Calculated properties

unsupported (010) nanosheet comprising 6 cationic layers of orthorhombic Pca21-HfO2, polar axis c, with 1 × (O replaced by NH) on each face per 26 Å² cell | HSE06 on r²SCAN+rVV10 geometries (remark: not checked against measurements; the bare film is only metastable; sensitive to the arrangement of H) | ionisation potential shift relative to the clean slab (measured from the bulk valence band maximum, averaged over the two faces) -0.85 eV